Calculated properties

r2SCAN on r2SCAN+rVV10 geometries predicts that one Kr atom in vitreous HfSiO<sub>4</sub> (remark: not checked against measurements; a learned potential made the glass) has a solution energy at the lowest site (from the free gas, negative if bound, median over 5 cells) of 0.11 eV.